{"formula": "TlSe-type TlInTe2", "case": "element: Tl", "xc": "PBEsol, harmonic", "one-dimensional root mean square displacement of thallium atoms at 298 K (PBEsol) [Å]": 0.196}